First-principles data

GGA-PBEsol predicts that the band of the Si-H stretch of SiH bonded to three Si (2 modes per cell) at the reacting site before the step AsH3(g) → AsH2* + H* (at two bonded surface atoms (bare Si and bare Si)) on otherwise H-passivated (110) surface of Si (computational cell 1.3 nm² in area) (remark: not checked against measurements; rough, from few k-points) has a sum of the two in-plane components of the infrared intensity per cell of 160 km/mol. GGA-PBEsol predicts that the band of the O-H stretch of hydrogen-bonded OH bonded to two Al (the higher in wavenumber of 2 such; one mode per cell) at the reacting site after the step O-H* + SiMe3(NMe2) → O-SiMe3* + HNMe2 on hydroxylated α-Al2O3(0001), with 15.3 bridging OH per nm² (1.4 nm² cell) (remark: not checked against measurements; the product may have lower forms) has a per-cell infrared absorption intensity for light polarized normal to the surface of 0.3 km/mol. rev-vdW-DF2 gives the band of the O-H stretch of OH bonded to Si (3 modes per cell) at the reacting site before the step O-H* + MoOCl4 → O-MoOCl3* + HCl on (101)-oriented alpha-cristobalite SiO2 with 4.9 Q3 Si-OH surface sites per nm² (computational cell 1.6 nm² in area) (remark: not checked against measurements) a per-cell infrared absorption intensity for light polarized normal to the surface of 6.6 km/mol. r²SCAN+rVV10 predicts that the band of the O-H stretch of OH bonded to Hf (one mode per cell) at the reacting site before the step O-H* + HfCl4 → O-HfCl3* + HCl on hydroxylated (-111) surface of monoclinic HfO2 with 2.3 terminal OH/nm² and 2.3 bridging OH/nm² (computational cell 1.3 nm² in area) (remark: not checked against measurements) has a per-cell infrared absorption intensity for light polarized normal to the surface of 12 km/mol. GGA-PBEsol gives the band of the scissor of NH2 bonded to Si (2 modes per cell) at the reacting site before the step N-H* + SiMe3Cl → N-SiMe2Cl* + CH4 on (0001) surface of β-Si3N4 bearing 6.0 NH2 and 6.0 NH per square nanometer (computational cell 1.5 nm² in area) (remark: not checked against measurements; rough, from few k-points) a sum of the two in-plane components of the infrared intensity per cell of 18 km/mol. GGA-PBEsol predicts that the band of the symmetric C-H stretch of CH2 bonded to C and N (2 modes per cell) at the reacting site after the step Ge-H* + Hf(NEtMe)4 → Ge-Hf(NEtMe)3* + HNEtMe on H–Ge(100)(2×1) with one Ge–H bond per dimer atom (computational cell 1.3 nm² in area) (remark: not checked against measurements; the product may have lower forms; rough, from few k-points) has a sum of the two in-plane components of the infrared intensity per cell of 230 km/mol. r²SCAN+rVV10 gives the band of the rock of CH2 bonded to C and N (mixed with the rock of CH3 bonded to C; the lower in wavenumber of 2 such; one mode per cell) at the reacting site after the step N-H* + Hf(NEtMe)4 → N-Hf(NEtMe)3* + HNEtMe on AlN(10-10) with all Al on-top sites singly occupied by NH2 and all N on-top sites by H (computational cell 0.9 nm² in area) (remark: not checked against measurements; noisy force constants; the product may have lower forms) a per-cell infrared absorption intensity for light polarized normal to the surface of 5.5 km/mol. GGA-PBEsol gives the band of the O-H stretch of OH bonded to three In (one mode per cell) at the reacting site before the step O-H* + MoO2Cl2 → O-MoO2Cl* + HCl on hydroxylated bixbyite In2O3(111) surface with 3.4 bridging OH/nm² (computational cell 1.8 nm² in area) (remark: not checked against measurements; rough, from few k-points) a sum of the two in-plane components of the infrared intensity per cell of 1.0 km/mol.